First-principles data

monoclinic Sc2Mn3Ir (C2/m, No. 12)
functional: r2SCAN, by a search for non-collinear orders
net magnetisation with non-collinear spins allowed: 2.34 μB per formula unit